Calculated properties

Q: What does DFT-r2SCAN give for a Ga atom (bonded to 5 O at 1.89 to 2.07 Å) in amorphous In-Ga-Zn oxide (In:Ga:Zn = 2:3:1) (defect-free, quenched sample 7) (remark: such values missed their lab check; a learned potential made the glass)?
A: The C_Q(⁷¹Ga) is -20.5 MHz and the EFG tensor asymmetry is 0.60.

Task: estimate the HSE06 on r²SCAN geometries result for an O atom (bonded to 3 Ga; 2.68 Å from the defect) at an O vacancy holding two H (charge 0; as two H on metals; the missing O was bonded to 3 Ga; nearest metals Ga at 1.8 Å, Ga at 1.9 Å, Ga at 2.0 Å, Ga at 2.8 Å and Ga at 3.2 Å) in amorphous Ga2O3 (remark: such values missed their lab check; a learned potential made the glass).
Answer: ¹⁷O C_Q 4.73 MHz

Task: estimate the PBEsol on HSE06 geometries result for zirconium-site cobalt (CoZr) in monoclinic zirconia (charge +2, spin 5/2, about C1 symmetry, nucleus: O with 1 Co at 2.08 Å and 3 Zr at 2.11 to 2.23 Å, 2.08 Å from the atom with the most spin) (remark: a lower, rearranged state exists; the ground state is unsure; another electronic state than HSE06's).
Answer: isotropic ¹⁷O hyperfine constant A_iso -11.3 MHz, uniaxial hyperfine constant b of the oxygen-17 nucleus (A∥ = a + 2b) -3.61 MHz, ¹⁷O CQ -2.39 MHz and net spin within the atom's Voronoi cell 0.130 electrons

Q: What does HSE06//r²SCAN+rVV10 give for the reaction 1/2 O2(g) → O(surface) on clean GaAs(110) surface after uptake of 0.7 O atoms/nm² (1.35 nm² cell) (remark: r2SCAN+rVV10 missed its lab check on metals; a rebuilt layer, which a real surface needn't reach)?
A: The coverage-averaged reaction energy, 0 → this coverage is -1.50 eV.

Task: estimate the optB88-vdW//rev-vdW-DF2 result for H2* dissociation to 2 H* on C2H5/Ru(0001) at a coverage of 5.9 C2H5/nm² (1.02 nm² cell) (remark: the same calculation in rev-vdW-DF2 missed its lab check on clean surfaces' barriers; no saddle, as the path falls straight to the products).
Answer: highest energy on the proposed pathway, referenced to products adsorbed on separate slabs 0.93 eV

Q: What does DD-RSH-CAM give for magnesium-site sodium (NaMg) in ordered Mg0.5Zn0.5O [Pmc21, orthorhombic] (an ordered alloy)?
A: The shortest Na–O separation, defect charge +1 is 2.12 angstrom, the Na dopant offset from the lattice site at q = +1 is 0.05 angstrom, the shortest Na–O separation, defect charge 0 is 2.14 angstrom, the Na dopant offset from the lattice site at q = 0 is 0.07 angstrom, the shortest Na–O separation, defect charge -1 is 2.18 angstrom and the Na dopant offset from the lattice site at q = -1 is 0.02 angstrom.

Q: What does DFT-r2SCAN give for yttrium-site titanium (TiY) in cubic yttrium oxide (in its lowest form at each charge) (remark: the supercell may bias an open shell's anisotropy; not checked against measurements)?
A: The lowest principal value of the elastic dipole tensor for q = -1, EF = E_VBM (positive = expansive) is -4.4 eV, the intermediate principal value of the elastic dipole tensor (positive = expansive) for charge state -1, Fermi level at the VBM is -4.4 eV and the most positive principal value of the elastic dipole tensor for charge state -1, Fermi level pinned at the VBM (positive for an expansive defect) is -2.9 eV.

Task: estimate the HSE06//r²SCAN+rVV10 result for the reaction OH(surface) + HF(g) → F(surface) + H2O(g) on (2×1)-reconstructed Ge(100) with OH/H-capped dimers (one of each per dimer, every OH on the same side of the row) after OH→F exchange of 0.8 per nm² (1.28 nm² cell) (remark: r2SCAN+rVV10 missed its lab check on metals).
Answer: coverage-averaged reaction energy, 0 → this coverage -0.29 eV

Q: What does transition-state theory on r²SCAN+rVV10 give for a single Al adatom at an A step (with a square microfacet) of Ag(111) (remark: this method missed its lab check on barriers; the adatom is metastable, as it's lower once it enters or rearranges the surface; the prefactor is assumed, and may be tenfold off; only a scale, as the barrier is under 3 kT)?
A: The Γex per path for step descent at 25 °C is 1.7e+12 s⁻¹, the Γex per path for step descent at 100 °C is 1.9e+12 s⁻¹, the Γex per path for step descent at 250 °C is 2.1e+12 s⁻¹ and the Γex per path for step descent at 400 °C is 2.2e+12 s⁻¹.

Task: estimate the r²SCAN + T-matrix and Boltzmann transport result for indium-site ruthenium (RuIn) in c-indium oxide (S6-symmetric In site, charge +2, 3 unpaired electrons, no free-carrier scattering, 1e20 defects/cm³) (remark: this method missed its lab check on dopants that give free carriers; leaves out scattering by the defect's spin or reorientation; the change in the bonds probably reaches beyond the atoms calculated).
Answer: κL (300 K, defect mass perturbation only) 13.4 W/m·K

Q: What does rev-vdW-DF2//r²SCAN+rVV10 give for the reaction Ga* + 3 F* + 3 H(Me2amd)(g) → Ga vacancy + Ga(Me2amd)3(g) + 3 HF(g) (Me2amd = N,N'-dimethylacetamidinate) at a top Ga atom (originally bonded to 5 F) on GaF3(01-12) at its fivefold site (2.01 nm² cell) (remark: r2SCAN+rVV10 missed its lab check on which materials etch)?
A: The overall reaction energy per atom removed is 3.84 eV.

Task: estimate the r²SCAN+rVV10 result for a shorted MIM capacitor with a wurtzite Al0.86Sc0.14N(0001) dielectric and Ir(111) electrodes (8 cation planes thick, ordered alloy with zigzag chains of the rarer cation, fcc Ir strained to fit the film, abrupt single-domain model, at the interface that the polarization points away from) (remark: not checked against measurements).
Answer: areal density of Al(film)–Ir(electrode) contacts 11.5 per nm², minimum Al(film)–Ir(electrode) interatomic distance d_min 2.84 angstrom and average length of interfacial contacts between Al atoms of the film and Ir atoms of the electrode 2.91 angstrom

Task: estimate the DFT-PBEsol result for Ta substituting for Ir at the Σ3 (111)[1-10] symmetric tilt grain boundary in CsCl-type IrAl (one solute atom per 0.62 nm²) (remark: not checked against measurements; the fracture surfaces are metastable).
Answer: Rice-Wang strengthening energy per solute atom (positive = strengthening, negative = embrittling), solute in its most stable site on either fracture surface -1.60 eV

Task: estimate the ωB97X-D3(BJ) result for the gas-phase insertion TS for Ti(CH3)Cl3 + SiF2 → Ti(SiClF2)(CH3)Cl2 (singlet path).
Answer: bond-breaking Ti···Cl distance 2.32 angstrom, Ti-Cl Mayer bond order (breaking bond) 0.82, Ti···Si separation in the nascent bond 2.78 angstrom, BO_Mayer(Ti–Si) of the forming bond 0.52, Si···Cl separation in the nascent bond 2.66 angstrom and BO_Mayer(Si–Cl) of the forming bond 0.34

Task: estimate the HSE06 (relaxed in HSE06) result for interstitial H in amorphous In-Ga oxide (In:Ga = 3:1) (180-atom sample no. 8, Fermi level at the conduction band minimum, against ½H2) (remark: a learned potential made the glass; the activation energy is too high, to judge by measurements).
Answer: E_form,min + E_mig (long-range), charge +1 -0.11 eV

Task: estimate the DFT-PBEsol result for the band of the Si-O stretch of OH bonded to Si (one mode per cell) at the reacting site after the step O-SiMe3* + GaMe3 → O-GaMe2* + SiMe4 (earlier: SiMe3(NMe2) binds at O-H and loses NMe2 as HNMe2) on (101) surface of α-cristobalite SiO2 with 4.9 Q³ silanols/nm² (1.6 nm² cell) (remark: not checked against measurements; the product may have lower forms; rough, from few k-points).
Answer: sum of the two in-plane components of the infrared intensity per cell 240 km/mol

Task: estimate the r²SCAN with HSE06 band edges result for interstitial Pt in WO3 [P21/c] (in the growth that favours it most, with chemical potentials relative to the elements of 0 eV for Pt) (remark: a lower state may be missing; not checked against measurements).
Answer: defect formation energy of the +4 charge state for EF at the valence band edge -6.54 eV, defect formation energy of the +2 charge state for EF at the valence band edge -2.40 eV and formation energy ΔEf with the Fermi level at the center of the bandgap -0.33 eV

Task: estimate the binary-encounter-Bethe (BEB) theory on G0W0 levels//ωB97X-D3(BJ) result for gaseous TeCl4 (name: tellurium tetrachloride) (remark: not checked against measurements).
Answer: total EI cross section (12 eV) 0.436 Å², total EI cross section (15 eV) 2.86 Å², total EI cross section (20 eV) 7.51 Å², total EI cross section (30 eV) 13.5 Å², total EI cross section (50 eV) 17.9 Å² and total EI cross section (70 eV) 18.4 Å²

Q: What does DFT-r2SCAN give for gallium-site indium complexed with fluorine in an interstitial position (In_{Ga}–F_{i}) in gallium nitride (GaN) (charge -1, Cs symmetry, local vibrational mode: the 2nd highest of 7 found about its light atoms, mostly of atoms other than the defect's F) (remark: further local modes may be missing)?
A: The harm. freq. is 825 1/cm and the harmonic vibrational frequency with one ¹⁴N atom 2.33 Å from the defect's F replaced by ¹⁵N is 805 1/cm.

Q: What does RPBE ΔSCF on r²SCAN+rVV10 geometries give for a C atom (bonded to 3 H and Si; one of 2 alike) of intact adsorbed SiMe2Cl2 on p(2×2)-O/Ir(111) (0.25 ML, fcc hollow) (coverage 0.98 per nm²) (remark: its lab check passed, but had no case like this; at best metastable, as a reacted form is lower)?
A: The BE(C 1s) relative to the Fermi edge with single-line experimental calibration is 284.18 eV.

Q: What does DFT-r2SCAN give for gallium-site gadolinium (GdGa) in ordered Ga0.875Al0.125As [F-43m, cubic] (an ordered alloy, on the 24g site with 4 As neighbours at a mean 2.46 Å)?
A: The net atomic charge of Gd from Bader analysis, defect charge state 0 is 1.65 e.

Task: estimate the DFT-r2SCAN result for an O vacancy near the interface of Hf0.5Zr0.5O2 on SiO2 on Si(001) (2.7 Å into the amorphous SiO2 from interface 2, the first interface of SiO2 with Hf0.5Zr0.5O2, at a site bonded to 2 Si, Fermi level at the VBM of Si, against O2 molecules) (remark: one site in one model; not converged with the cell's size; not checked against measurements).
Answer: defect formation energy in charge state +2 5.91 eV

Q: What does HSE06 (partly with r²SCAN force constants) + T-matrix and Boltzmann transport give for Sr on In's site in zinc-blende InP [F-43m] (charge -1, no free-carrier scattering, 1e20 defects/cm³) (remark: the same calculation in r2SCAN missed its lab check on dopants that give free carriers; the defect's scattering is probably a little low)?
A: The lattice thermal conductivity (LTC) at T = 200 K is 32.8 W/m·K, the lattice thermal conductivity (LTC) at T = 400 K is 18.9 W/m·K and the lattice thermal conductivity (LTC) at T = 600 K is 13.1 W/m·K.

Task: estimate the harmonic transition-state theory on rev-vdW-DF2 result for the surface reaction CH3CCH_ads → CH3CC_ads + H_ads on Ti5Si3(0001), Si/Ti termination (remark: this method missed its lab check on barriers; the program warned about an electronic state).
Answer: log10 of the forward rate constant in s⁻¹ at 200 °C 3.0, log10 of the forward rate constant in s⁻¹ at 300 °C 4.9, log10 of the forward rate constant in s⁻¹ at 400 °C 6.3, log10 of the reverse rate coefficient in s⁻¹ per surface site at 300 °C, for unit coverages of the reacting species -1.2 and log10 of the reactive uptake coefficient per gas-surface collision at T = 300 °C 0.0